First-principles data

With HSE06-D3(BJ)//r²SCAN+rVV10, we obtain for the reaction Co(C2H5)2* → Co vacancy + Co(C2H5)2(g) at a top Co atom (originally bonded to 5 Cl) on CoCl2(10-14) (1.49 nm² cell) (remark: not checked against measurements; another spin state is close in energy; its electronic state is in doubt) an energy required for desorption of the etch product of 1.90 eV.